crystal & symmetry & case & functional & result \\
\hline
Ge$_{4}$SSe$_{2}$Te & Pm & [100]–[010] shear strain: +3.38% & rev-vdW-DF2 & mean distance to the closest neighbouring atom 2.555 angstrom; shortest Se–neighbor distance in the first coordination shell 2.580 angstrom; d$_{max}$ from Se to its first coordination shell 2.625 angstrom \\
MoN & P$\bar{6}$2m & lattice parameters set to TaN values & PBE & mean distance to the closest neighbouring atom 2.062 angstrom; average Mo-site bond length (first coordination sphere) 2.151 angstrom \\